Calculated properties

interstitial Cl in amorphous In-Zn oxide (In:Zn = 1:1), at a site where it rests at charge -1 as a chloride ion, with Cl bonded to In at 2.41 Å, Zn at 2.61 Å, Zn at 2.80 Å, Fermi level at the conduction band minimum, against ½Cl2
functional: HISS
remark: a learned potential made the glass; not checked against measurements; one site in one model
defect formation energy, q = -1: -1.36 eV

Rh(hfac)(CO) adsorbed on Rh(211), hfac: hexafluoroacetylacetonate
functional: optB88-vdW//rev-vdW-DF2
remark: the same calculation in rev-vdW-DF2 missed its lab check
formation energy relative to Rh(s), CH4(g), H2O(g), HF(g) and H2(g): 8.66 eV

N on O's site in amorphous InGaZnO4, mean over 3 sites with 3 In + 1 Ga around the defect's anion, Fermi level at the conduction band minimum, against ½N2 and ½O2
functional: HSE06 hybrid DFT
remark: a learned potential made the glass; not checked against measurements, and a related check on crystals missed; a single hole may be bound too weakly
defect formation energy, q = 0: 5.05 eV

atomic H on B-precovered Mo(110) (23.2 B/nm²), cell cross-section 1.12 nm^2
functional: r²SCAN+rVV10//rev-vdW-DF2
remark: the same calculation in rev-vdW-DF2 missed its lab check on clean surfaces
energy of formation from H2(g): -0.74 eV
ΔΔE_ads vs. clean surface (positive = weaker binding): 0.07 eV

adsorbed CHCCHC on Ru(10-15)
functional: r²SCAN+rVV10//rev-vdW-DF2
remark: the same calculation in rev-vdW-DF2 missed its lab check
formation energy relative to CH4(g) and H2(g): 4.01 eV

Mo(NH)I4 on Mo/N-terminated β-Mo2N(001)
functional: r²SCAN+rVV10//rev-vdW-DF2
remark: the same calculation in rev-vdW-DF2 missed its lab check; a pose with a barely broken bond is lower; close to its periodic image, so may depend on the cell's size; some starts fell apart, so it may be short-lived
formation energy relative to Mo(s), HI(g), NH3(g) and H2(g): -8.08 eV

adsorbed CH3CH(CH3)NC on Ni(111)
functional: r²SCAN+rVV10//rev-vdW-DF2
remark: the same calculation in rev-vdW-DF2 missed its lab check
ΔE_form with CH4, NH3 and H2 gases as the energy reference: 3.72 eV

atomic C adsorbed on Si-terminated Mo5Si3(110)
functional: optB88-vdW//rev-vdW-DF2
remark: the same calculation in rev-vdW-DF2 missed its lab check
formation energy relative to CH4(g) and H2(g): 2.11 eV

O_i in a-In-Ga-Zn-O (In:Ga:Zn = 5:1:6), at a site where it rests at charge 0 as a peroxide ion, with O bonded to Zn at 2.00 Å, In at 2.18 Å, and O bonded to Zn at 2.05 Å, In at 2.20 Å, In at 2.34 Å, Fermi level at the conduction band minimum, against ½O2
functional: HSE06 hybrid DFT
remark: a learned potential made the glass; not checked against measurements, and a related check on crystals missed; one site in one model; includes a lasting rearrangement of the glass
defect formation energy, q = -2: -0.72 eV

SiCl adsorbed on Sc/Si-terminated ScSi(010) (axes c < a < b)
functional: optB88-vdW//rev-vdW-DF2
remark: the same calculation in rev-vdW-DF2 missed its lab check; a bond is so stretched that an adsorbate may be little more than its pieces
ΔE_form with SiH4, HCl and H2 gases as the energy reference: -2.06 eV

interstitial N2 in an amorphous In–Ga–Zn oxide with atomic ratio In:Ga:Zn = 3:1:2, void-adjacent site where it sits as molecular N2 in charge state 0, one N bonded to Zn at 2.27 Å and the other to no metal, E_F at the CBM, relative to N2 gas
functional: HSE06 (relaxed in HSE06)
remark: a learned potential made the glass; not checked against measurements; without dispersion; one site in one model
defect formation energy, q = 0: 1.40 eV

F interstitial in amorphous In-Zn-O (In:Zn = 1:2), at a site where it rests at charge -1 as a fluoride ion, with F bonded to Zn at 2.08 Å, Zn at 2.26 Å, Zn at 2.29 Å, Zn at 2.31 Å, Fermi level at the conduction band minimum, against ½F2
functional: HISS
remark: a learned potential made the glass; not checked against measurements; one site in one model
defect formation energy, q = -1: -3.23 eV

SiHCl2 adsorbate on the silicon-terminated (112) face of tetragonal-phase MoSi2
functional: optB88-vdW//rev-vdW-DF2
remark: the same calculation in rev-vdW-DF2 missed its lab check; some starts fell apart, so it may be short-lived
ΔE_form with HCl, SiH4 and H2 gases as the energy reference: -2.72 eV

surface-bound TaH on silicon-terminated TaSi2(10-12)
functional: rev-vdW-DF2
remark: this method missed its lab check; the surface itself rearranges
ΔE_form with Ta(s) and H2(g) as reference states: 0.32 eV

adsorbed SiH(CH3)2 on W(110)
functional: optB88-vdW//rev-vdW-DF2
remark: the same calculation in rev-vdW-DF2 missed its lab check
ΔE_form with CH4, SiH4 and H2 gases as the energy reference: -1.22 eV

SiCl2CH2CHCH2 adsorbed on Si-terminated IrSi(011) (axes b < a < c)
functional: optB88-vdW//rev-vdW-DF2
remark: the same calculation in rev-vdW-DF2 missed its lab check; some starts fell apart, so it may be short-lived
formation energy relative to CH4(g), SiH4(g), HCl(g) and H2(g): -1.07 eV

Zr(N(CH3)2)3 adsorbed on Si-terminated ZrSi2(021) (axes c < a < b)
functional: optB88-vdW//rev-vdW-DF2
remark: the same calculation in rev-vdW-DF2 missed its lab check
formation energy relative to Zr(s), CH4(g), NH3(g) and H2(g): 1.84 eV

adsorbed CH2CHCH2 on Ir(111)
functional: RPBE//rev-vdW-DF2
remark: the same calculation in rev-vdW-DF2 missed its lab check
formation energy relative to CH4(g) and H2(g): 2.87 eV

O_i in a-In-Ga-Zn-O (In:Ga:Zn = 2:3:1), at a site where it rests at charge 0 as a peroxide ion, with O bonded to Ga at 2.11 Å, In at 2.20 Å, In at 2.54 Å, and O bonded to Ga at 2.16 Å, In at 2.17 Å, In at 2.48 Å, Fermi level at the conduction band minimum, against ½O2
functional: r2SCAN meta-GGA
remark: a learned potential made the glass; not checked against measurements, and a related check on crystals missed; one site in one model
defect formation energy, q = 0: 0.70 eV

O vacancy occupied by a single H atom in amorphous In-Ga-Zn-O (In:Ga:Zn = 4:2:3), averaged across sites, E_F at the CBM, relative to half the O2 and half the H2 energies
functional: DD-PBE0
remark: a learned potential made the glass; not checked against measurements; some of its traps are shallow in r2SCAN, and may ionise in a larger cell
defect formation energy, q = -1: 4.34 eV

interstitial H near the interface of pseudomorphic Al0.25Ga0.75N on GaN(0001), 0.1 Å into the Al0.25Ga0.75N from interface 2, the N face, (000-1), of GaN against Al0.25Ga0.75N, bonded to 1 Ga + 1 N at charge +1, bonded to 1 Al + 2 Ga at charge -1, Fermi level at the VBM of GaN, against H2 molecules
functional: HSE06 hybrid DFT
remark: one site in one model; its depth differs with its charge; not checked against measurements
formation energy (q = +1): -0.63 eV

CH2CC on the Co/Si-terminated (100) surface of CoSi
functional: r²SCAN+rVV10//rev-vdW-DF2
remark: the same calculation in rev-vdW-DF2 missed its lab check; the slab's lower magnetic state isn't used
formation energy relative to CH4(g) and H2(g): 4.55 eV

substitutional nitrogen impurity (N_O) in an amorphous oxide of Ga and Zn in the atomic ratio 1:5, O site originally coordinated by two Ga (1.82, 1.84 Å) and one Zn (1.98 Å), Fermi level at the CBM, referenced to ½N2 and ½O2
functional: HSE06 (relaxed in HSE06)
remark: a learned potential made the glass; not checked against measurements, and a related check on crystals missed; one site in one model
defect formation energy, q = +1: 7.08 eV
defect formation energy, q = 0: 4.73 eV
defect formation energy, q = -1: 3.46 eV

cyclo-CCCHCHCH/CoAl(110) (Al/Co termination)
functional: RPBE//rev-vdW-DF2
remark: the same calculation in rev-vdW-DF2 missed its lab check
formation energy relative to CH4(g) and H2(g): 7.27 eV